When MnRu4CuGa2 (space group P4/mmm) is calculated with SCAN (remark: doubtful: it includes the strain energy of another functional's geometry), the ΔHf is -0.11 eV per atom. We ran SCAN on Rb3Ag3As2 (space group R-3m) (remark: doubtful: it includes the strain energy of another functional's geometry) and found that its ΔHf is -0.43 eV per atom. We ran r2SCAN on Ba3Cu6SiGe2 (space group C2/m) (C2/m ordered phase, 56% dissimilar pairs) and found that its ΔHf is -0.29 eV per atom. When MgZr6Al (space group Amm2) is calculated with PET-OMAD-S (machine-learned potential), the ΔHf is -0.15 eV per atom. When Fe3Si4 (space group C2/m) (FM) is calculated with SCAN (remark: doubtful: it includes the strain energy of another functional's geometry), the ΔHf is -0.15 eV per atom. We ran PBEsol on Mg2Ni2Al (space group Immm) and found that its ΔHf is -0.29 eV per atom. We ran PBEsol on Sc2TiAs3 (space group P-3m1) and found that its ΔHf is -1.24 eV per atom. We ran HSE06 on Fe5Co2Ni (space group R3m) (remark: doubtful: it includes the strain energy of another functional's geometry) and found that its ΔHf is -0.17 eV per atom.